Calculated properties

Formula, Space group, System, Theory, Remark, Formation energy [eV]
TiVO3, R3c, "neutral O interstitial, 40-atom cell, from the pure elements", DFT (r2SCAN), not the ground state, -1.00